Computed values

| crystal | space group | theory | formation energy from the elements [eV/atom] |
|---|---|---|---|
| tungsten germanide W₅Ge₃ | I4/mcm | r2SCAN meta-GGA | 0.23 |
| NdB | Cmcm | r2SCAN meta-GGA | -0.38 |
| LaMnO₆SbSr | Pc | r2SCAN+U | -2.73 |
| lithium tungsten oxide Li₇W₅O₁₆ | P1 | r2SCAN+U+rVV10 | -2.19 |
| AsGe₂NaPt | I4mm | r2SCAN meta-GGA | -0.34 |
| silver zinc aluminum sulfide AgZn₂AlS₄ | I4̄2m | r2SCAN+rVV10 | -0.92 |
| Er3Ni6Sn5 | Immm | r2SCAN meta-GGA | -0.51 |
| AgGa₃P₂Se₂ | P4̄m2 | r2SCAN meta-GGA | -0.51 |